## a single Ru adatom on one layer of pseudomorphic Cu on Pt(111)
r2SCAN+rVV10 results
remark: functionals disagree on its spin; the added element's arrangement is assumed
distance to the nearest Cu atom (at the easiest hop's saddle): 2.36 Å
height above the clean surface's outermost atom (at the easiest hop's saddle): 1.63 Å
Bader charge (at the easiest hop's saddle): 0.04 e
magnitude of its Hirshfeld spin moment (at the easiest hop's saddle): 2.60 μB